{"compound": "Ba2GaMnO5", "space_group": "Imma", "method": "r2SCAN+U", "largest atomic moment [μB]": 3.62, "magnetisation [T]": 0.35, "size of the spin polarisation at Fermi level [%]": 100, "lead of parallel spins over the best other order [meV per magnetic atom]": 13}